Computed values

Calculations on the gas-phase ion-pair formation e⁻ + GeEtCl3 → GeCl3⁻ + C2H5⁺ + e⁻ with ωB97M-V//ωB97X-D3(BJ) (remark: not checked against measurements) yield a thermochemical threshold energy at 0 K of 7.36 eV.

Calculations on the gas-phase dissociative electron attachment e⁻ + BMe(OH)2 → B(OH)2⁻ + CH3 with r²SCAN-D4//ωB97X-D3(BJ) (remark: not checked against measurements) yield a thermochemical threshold energy at 0 K of 3.87 eV.

With CCSD(T)//ωB97X-D3(BJ), we obtain for the gas-phase dissociative electron attachment e⁻ + SiMe3(SH) → SiMe3 + SH⁻ (remark: not checked against measurements) a thermochemical threshold energy at 0 K of 1.79 eV.

With r²SCAN-D4//ωB97X-D3(BJ), we obtain for the gas-phase DEA channel Zn(GeH3)Cl + e⁻ → ZnCl + GeH3⁻ (remark: not checked against measurements) a thermochemical threshold energy at 0 K of 1.30 eV.

Calculations on Mo(O)H⁺ formation from gas-phase Mo(O)H2 (e⁻ + Mo(O)H2 → Mo(O)H⁺ + H + 2e⁻) with B2GP-PLYP-D3(BJ)//ωB97X-D3(BJ) (remark: not checked against measurements) yield a thermochemical threshold energy at 0 K of 10.70 eV.

Calculations on the gas-phase dissociative electron attachment e⁻ + GeH2(NMe2) → GeH(NMe2) + H⁻ with PBE0-D3(BJ)//ωB97X-D3(BJ) (remark: not checked against measurements) yield a thermochemical threshold energy at 0 K of 1.13 eV.

Calculations on the gas-phase dissociative ionization e⁻ + GaMe(SMe) → GaMe⁺ + SMe + 2 e⁻ with ωB97M-V//ωB97X-D3(BJ) (remark: not checked against measurements) yield a thermochemical threshold energy at 0 K of 9.55 eV.

Calculations on the dissociative (e,2e) ionization of gas-phase Ru(CO)(PF3) to PF3⁺ and neutral Ru(CO) with B2GP-PLYP-D3(BJ)//ωB97X-D3(BJ) (remark: not checked against measurements; a ground state's spin is unsure) yield a thermochemical threshold energy at 0 K of 13.25 eV.

With r²SCAN-D4//ωB97X-D3(BJ), we obtain for dissociative electron attachment to gas-phase WSF3 yielding WSF2⁻ + F (remark: not checked against measurements) a thermochemical threshold energy at 0 K of 3.56 eV.

With B2GP-PLYP-D3(BJ)//ωB97X-D3(BJ), we obtain for PtF3⁺ formation from gas-phase PtF4 (e⁻ + PtF4 → PtF3⁺ + F + 2e⁻) (remark: not checked against measurements; a ground state's spin is unsure) a thermochemical threshold energy at 0 K of 14.53 eV.

Calculations on dissociative electron attachment to gas-phase MoO2FCl yielding MoO2F⁻ + Cl with CCSD(T)//ωB97X-D3(BJ) (remark: not checked against measurements; some of this molecule's thresholds have a large triples correction) yield a thermochemical threshold energy at 0 K of 1.93 eV.

Calculations on the gas-phase dissociative ionization e⁻ + HfCl3(OiPr) → HfCl2(OiPr) + Cl⁺ + 2 e⁻ with PBE0-D3(BJ)//ωB97X-D3(BJ) (remark: not checked against measurements) yield a thermochemical threshold energy at 0 K of 18.23 eV.